DFT results

NbCo5 (Cmmm)
functional: HISS
calculated energy gap: 0.0 eV

trigonal TiAs2O6F2 (#147)
functional: PBEsol+DMFT
largest persistent d-electron local moment in the paramagnet: 0.000 μB
maximum instantaneous local moment of a d shell: 1.155 μB

SrOF (C2/m)
functional: DFT (r2SCAN)
remark: without LO-TO splitting
maximum zone-center phonon frequency (no LO-TO splitting): 878 cm⁻¹

cubic CaZrO3
functional: DFT (PBEsol)
frequency of the lowest Γ-point optical mode (negative values denote imaginary frequencies): -176.7 cm⁻¹

cubic Zn2P (#225)
functional: r2SCAN+rVV10
formation enthalpy: 0.1 eV atom⁻¹

orthorhombic Ta3WCo2 (#42), biaxially strained by +1.5% in the (001) plane, cell otherwise fixed
functional: DFT (r2SCAN)
average nearest-neighbor distance ⟨dNN⟩: 2.564 angstrom
shortest W–neighbor distance in the first coordination shell: 2.618 angstrom
largest W–ligand distance in the first coordination shell: 3.269 angstrom

trigonal CV2 (#164), shear strain of +5.4% between the [0001] and [1-100] directions
functional: DFT (LDA)
remark: without LO-TO splitting
maximum zone-center phonon frequency (no LO-TO splitting): 729 cm⁻¹

tetragonal Na2TlSbSe4 (#121)
functional: DFT (LDA)
mean atomic volume: 28 Å³ per atom

tetragonal Sc2TiSnN (#123)
functional: PET-OMat-S (machine-learned potential)
formation enthalpy: -1.1 eV atom⁻¹

tetragonal Hf4PdHg (#123)
functional: DFT (PBEsol)
calculated energy gap: 0.0 eV

B2 RuAl (Pm-3m), -1.5% uniaxial strain along [111]
functional: DFT (r2SCAN)
remark: without LO-TO splitting
maximum zone-center phonon frequency (no LO-TO splitting): 346 cm⁻¹

Mg3HgO4 (Cmmm)
functional: PBEsol+D3
calculated lowest direct bandgap: 1.138 eV

trigonal YSc4InN6 (#164)
functional: DFT (PBEsol)
mean atomic volume: 12 Å³ per atom

monoclinic HfMoSn2S8 (#12), biaxially strained by +1.5% in the (010) plane, cell otherwise fixed
functional: DFT (r2SCAN)
remark: without LO-TO splitting
maximum zone-center phonon frequency (no LO-TO splitting): 336 cm⁻¹

rhombohedral Be2Zn3SSe4 (#160), P = 2 GPa
functional: DFT (PBEsol)
frequency of the lowest Γ-point optical mode (negative values denote imaginary frequencies): 40.92 cm⁻¹
average electronic part of the relative permittivity: 6.577
direction-averaged n(0): 2.565
extraordinary minus ordinary refractive index: 0.019

cubic Sr2Sn (#225)
functional: DFT (PBEsol)
reciprocal of the direction-averaged inverse hole effective mass: 0.445 mₑ
Voigt–Reuss–Hill shear modulus: 16.25 GPa
isotropic Young's modulus in the Voigt–Reuss–Hill (VRH) scheme: 40.54 GPa
c11: 54.80 GPa
c12: 12.71 GPa

Ru4PtNi (Cmmm), on the lattice of Fe4PtNi
functional: DFT (PBEsol)
average nearest-neighbor distance ⟨dNN⟩: 2.517 angstrom
Ru-site bond length averaged over the 12 nearest neighbours: 2.553 angstrom

rhombohedral ordered Rb2Se0.5Te0.5 (#166), biaxial ε∥ = -1.2%, (11-20) plane
functional: DFT (PBEsol)
frequency of the lowest Γ-point optical mode (negative values denote imaginary frequencies): 34.85 cm⁻¹
average electronic part of the relative permittivity: 3.487
direction-averaged n(0): 1.867

tetragonal CoNiP (#129)
functional: r2SCAN+rVV10
mean atomic volume: 11 Å³ per atom

hexagonal NaCaLuH6 (#174), biaxial ε∥ = -0.5%, (0001) plane
functional: DFT (r2SCAN)
E_strain: 0.199 meV per atom
⟨σ∥⟩ (tension positive): -0.600 GPa

monoclinic KRbIn2As2O (#8), shear strain of +1.5% between the [010] and [100] directions
functional: PET-MAD-S 1.6 (machine-learned potential)
remark: without LO-TO splitting
maximum zone-center phonon frequency (no LO-TO splitting): 583 cm⁻¹

orthorhombic ordered Ga0.25Al0.75P0.75As0.25 (#25)
functional: PET-OMAD-S (machine-learned potential)
formation enthalpy: -0.5 eV atom⁻¹

WNbMoAl (P4mm), on the lattice of TiNbMoAl
functional: LAK
density of states within about 0.2 eV of the Fermi energy: 0.834 states/eV per atom
average Fermi velocity: 2.789 10⁵ m/s

tetragonal NaBaTa2O6 (#123)
functional: SevenNet-0 (machine-learned potential)
Voigt–Reuss–Hill shear modulus: 87.40 GPa
isotropic Young's modulus in the Voigt–Reuss–Hill (VRH) scheme: 225.4 GPa
c11: 290.9 GPa
c12: 148.4 GPa
c13: 96.03 GPa
c33: 341.9 GPa

orthorhombic ordered LaTa0.5Nb1.5Au2 (#21), lattice fixed to that of La2TaNb3Ir4
functional: SG4
density of states within about 0.2 eV of the Fermi energy: 1.377 states/eV per atom

monoclinic ordered In0.25Al0.75As0.5Sb0.5 (#6)
functional: PET-OMAD-S (machine-learned potential)
formation enthalpy: -0.2 eV atom⁻¹

monoclinic Au2AsPO8 (#5)
functional: PET-OMat-S (machine-learned potential)
remark: doubtful: it relaxed to a cell whose proportions differ from the given one's by over 8%
mean atomic volume: 16 Å³ per atom

tetragonal ordered Mg0.5Hg0.5Te (#115)
functional: hybrid DFT (HSE06)
calculated lowest direct bandgap: 1.363 eV

monoclinic ZnSiGeO5 (#15)
functional: DFT (PBEsol)
calculated energy gap: 2.4 eV

orthorhombic ordered Hf0.75Zr0.25 (#65)
functional: DFT (r2SCAN)
e-ph coupling constant: 1.037
mean free path le of conduction electrons at 300 K: 2.254 nm

tetragonal Rb2Cd2F4BrCl (#107)
functional: r2SCAN+D4
remark: doubtful
reciprocal of the direction-averaged inverse hole effective mass: 3.203 mₑ

CsNaZnO2 (C2/c)
functional: DD-RSH-CAM
calculated energy gap: 5.5 eV